DFT results

tetragonal Al4PSbAs2 in I-4, #82 (biaxial ε_∥ = +0.8%, (110) plane) was studied in DFT-PBEsol, where its calculated E_g^dir equals 0.940 eV.